First-principles data

When a substitutional C impurity at the O site (CO) in corundum-type gallium oxide (with the pure elements as reservoirs) is calculated with HSE06 hybrid DFT (remark: an unsure finite-size correction; not checked against measurements), the defect formation energy ΔHD,q (q = +6, EF = EV) is -7.32 eV.